Relaxed structures from a DFT study of Si3Ge (P-4m2) with Te on 1.56% of the Ge sites (1.9×10²⁰ cm⁻³); ordered alloy, periodic array of neutral dopants, at the undoped r2SCAN lattice

They can include metastable forms, forms that only their symmetry keeps from distorting, and reference structures, such as a clean host or a free molecule. Many lattices were held, and may come from another functional.

A doped cell (63 Ge, 192 Si and 1 Te atoms), relaxed in r2SCAN on the undoped crystal's lattice:
256
Lattice="0 15.5421 10.9852 15.5421 0 -10.9852 0 15.5421 -10.9852" pbc="T T T"
Si 13.557 13.591 -19.185
Si 13.557 17.493 -19.185
Si 13.593 15.542 -17.863
Ge 11.647 11.652 -16.465
Ge 11.647 15.542 -16.464
Ge 11.647 19.432 -16.465
Si 11.652 9.71 -15.067
Si 7.773 13.597 -15.075
Si 11.654 13.597 -15.066
Si 7.773 17.487 -15.075
Si 11.654 17.488 -15.066
Si 11.652 21.375 -15.067
Si 9.71 9.712 -13.728
Si 13.598 9.715 -13.732
Si 5.832 13.596 -13.732
Si 9.712 13.599 -13.727
Si 13.598 13.6 -13.727
Si 9.712 17.486 -13.727
Si 13.598 17.485 -13.727
Si 13.598 21.369 -13.732
Si 13.597 7.774 -12.39
Si 9.713 11.655 -12.387
Si 13.599 11.656 -12.388
Si 5.846 15.542 -12.396
Si 9.717 15.542 -12.387
Si 13.6 15.542 -12.387
Si 9.713 19.429 -12.387
Si 13.599 19.428 -12.388
Si 13.597 23.31 -12.39
Ge 11.648 3.894 -10.985
Ge 7.771 7.771 -10.985
Ge 11.655 7.772 -10.988
Ge 3.894 11.648 -10.985
Ge 7.772 11.655 -10.982
Ge 11.656 11.656 -10.985
Ge 3.931 15.542 -10.96
Ge 7.781 15.542 -10.979
Ge 11.658 15.542 -10.985
Ge 7.772 19.429 -10.982
Ge 11.656 19.428 -10.985
Ge 11.655 23.312 -10.988
Si 11.644 1.955 -9.577
Si 7.772 5.83 -9.583
Si 11.654 5.834 -9.579
Si 3.888 9.708 -9.579
Si 7.77 9.712 -9.583
Si 11.655 9.713 -9.583
Si 3.898 13.587 -9.577
Si 7.774 13.597 -9.58
Si 11.656 13.599 -9.583
Si 3.898 17.497 -9.577
Si 7.774 17.487 -9.58
Si 11.656 17.485 -9.583
Si 3.888 21.376 -9.579
Si 7.77 21.372 -9.583
Si 11.655 21.372 -9.583
Si 11.654 25.25 -9.579
Si 7.772 25.254 -9.583
Si 11.644 29.129 -9.577
Si 0 13.383 -9.416
Si 0 17.701 -9.416
Si 9.706 1.944 -8.231
Si 5.83 5.832 -8.243
Si 9.712 5.829 -8.238
Si 13.596 5.832 -8.239
Si 1.946 9.711 -8.239
Si 5.831 9.713 -8.238
Si 9.712 9.71 -8.243
Si 13.599 9.712 -8.243
Si 1.986 13.591 -8.2
Si 5.836 13.598 -8.231
Si 9.715 13.598 -8.239
Si 13.6 13.598 -8.243
Si 1.986 17.493 -8.2
Si 5.836 17.486 -8.231
Si 9.715 17.487 -8.239
Si 13.6 17.486 -8.243
Si 5.831 21.371 -8.238
Si 9.712 21.374 -8.243
Si 13.599 21.372 -8.243
Si 9.712 25.256 -8.238
Si 13.596 25.253 -8.239
Si 9.706 29.14 -8.231
Si 9.712 3.889 -6.893
Si 13.592 3.902 -6.88
Si 5.829 7.771 -6.897
Si 9.713 7.771 -6.897
Si 13.597 7.773 -6.895
Si 1.95 11.64 -6.88
Si 5.831 11.654 -6.893
Si 9.71 11.652 -6.903
Si 13.597 11.654 -6.904
Si 1.949 15.542 -6.878
Si 5.83 15.542 -6.893
Si 9.713 15.542 -6.9
Si 13.597 15.542 -6.904
Si 1.95 19.444 -6.88
Si 5.831 19.431 -6.893
Si 9.71 19.433 -6.903
Si 13.597 19.43 -6.904
Si 5.829 23.313 -6.897
Si 9.713 23.313 -6.897
Si 13.597 23.311 -6.895
Si 9.712 27.196 -6.893
Si 13.592 27.182 -6.88
Ge 7.768 0 -5.49
Ge 7.769 3.888 -5.492
Ge 0 7.774 -5.495
Ge 3.888 7.773 -5.493
Ge 7.771 7.771 -5.493
Ge 11.654 7.769 -5.493
Ge 11.652 11.647 -5.505
Ge 0 11.658 -5.487
Ge 3.895 11.652 -5.48
Ge 7.773 11.654 -5.492
Ge 0 15.542 -5.482
Ge 3.895 15.542 -5.479
Ge 7.774 15.542 -5.49
Ge 11.657 15.542 -5.498
Ge 0 19.427 -5.487
Ge 3.895 19.432 -5.48
Ge 7.773 19.43 -5.492
Ge 11.652 19.437 -5.505
Ge 3.888 23.311 -5.493
Ge 7.771 23.313 -5.493
Ge 11.654 23.315 -5.493
Ge 7.769 27.196 -5.492
Si 3.902 1.95 -4.105
Si 0 5.83 -4.092
Si 3.889 5.831 -4.092
Si 7.771 5.829 -4.089
Si 0 9.713 -4.086
Si 3.89 9.71 -4.082
Si 7.771 9.713 -4.089
Si 11.654 9.712 -4.092
Si 0 13.597 -4.081
Si 3.888 13.597 -4.081
Si 7.769 13.597 -4.09
Si 11.64 13.592 -4.105
Si 0 17.487 -4.081
Si 3.888 17.488 -4.081
Si 7.769 17.487 -4.09
Si 11.64 17.492 -4.105
Si 0 21.371 -4.086
Si 3.89 21.375 -4.082
Si 7.771 21.372 -4.089
Si 11.654 21.373 -4.092
Si 0 25.255 -4.092
Si 3.889 25.254 -4.092
Si 7.771 25.255 -4.089
Si 3.902 29.135 -4.105
Si 1.944 5.836 -2.754
Si 13.598 9.706 -2.754
Si 13.591 13.557 -2.786
Si 13.591 17.528 -2.786
Si 13.598 21.378 -2.754
Si 1.944 25.248 -2.754
Si 5.832 1.946 -2.747
Si 5.829 5.831 -2.747
Si 9.71 5.83 -2.742
Si 1.945 9.715 -2.746
Si 5.832 9.712 -2.742
Si 9.713 9.712 -2.747
Si 1.944 13.6 -2.742
Si 5.83 13.599 -2.742
Si 9.711 13.596 -2.747
Si 1.944 17.485 -2.742
Si 5.83 17.485 -2.742
Si 9.711 17.488 -2.747
Si 1.945 21.369 -2.746
Si 5.832 21.373 -2.742
Si 9.713 21.373 -2.747
Si 5.829 25.254 -2.747
Si 13.383 15.542 -1.569
Si 1.955 3.898 -1.408
Si 5.834 3.888 -1.406
Si 1.945 7.774 -1.405
Si 5.83 7.77 -1.403
Si 9.712 7.772 -1.403
Si 13.587 11.644 -1.408
Si 1.943 11.656 -1.402
Si 5.829 11.655 -1.402
Si 9.708 11.654 -1.406
Si 1.942 15.542 -1.402
Si 5.825 15.542 -1.402
Si 9.696 15.542 -1.411
Si 1.943 19.428 -1.402
Si 5.829 19.429 -1.402
Si 9.708 19.43 -1.406
Si 13.587 19.44 -1.408
Si 1.945 23.31 -1.405
Si 5.83 23.314 -1.403
Si 9.712 23.312 -1.403
Si 1.955 27.186 -1.408
Si 5.834 27.196 -1.406
Te 0 0 0
Ge 0 3.931 -0.025
Ge 3.894 3.894 0
Ge 0 7.781 -0.006
Ge 3.887 7.772 -0.003
Ge 7.771 7.771 0
Ge 11.648 11.648 0
Ge 0 11.658 0
Ge 3.886 11.656 0
Ge 7.77 11.655 0.003
Ge 0 15.542 0
Ge 3.884 15.542 0
Ge 7.761 15.542 0.006
Ge 11.612 15.542 0.025
Ge 0 19.426 0
Ge 3.886 19.428 0
Ge 7.77 19.429 0.003
Ge 0 23.304 -0.006
Ge 3.887 23.312 -0.003
Ge 0 27.154 -0.025
Si 0 5.846 1.411
Si 0 9.717 1.402
Si 3.887 9.713 1.402
Si 0 13.6 1.402
Si 3.886 13.599 1.402
Si 7.768 13.597 1.405
Si 0 17.485 1.402
Si 3.886 17.485 1.402
Si 7.768 17.487 1.405
Si 0 21.367 1.402
Si 3.887 21.372 1.402
Si 0 25.238 1.411
Si 1.946 5.832 2.747
Si 1.943 9.712 2.742
Si 5.83 9.71 2.742
Si 1.942 13.598 2.742
Si 5.827 13.598 2.746
Si 1.942 17.486 2.742
Si 5.827 17.487 2.746
Si 1.943 21.372 2.742
Si 1.945 7.773 4.09
Si 1.945 11.654 4.081
Si 5.833 11.652 4.082
Si 1.945 15.542 4.081
Si 5.829 15.542 4.086
Si 9.713 15.542 4.092
Si 1.945 19.43 4.081
Si 5.833 19.433 4.082
Si 1.945 23.311 4.09
Ge 0 7.768 5.49
Ge 0 11.647 5.479
Ge 3.89 11.647 5.48
Ge 0 15.542 5.482
Ge 3.885 15.542 5.487
Ge 0 19.437 5.479
Ge 3.89 19.437 5.48
Si 0 13.593 6.878
Si 0 17.491 6.878
Si 1.951 13.557 8.2
Si 1.951 17.528 8.2
Si 2.159 15.542 9.416
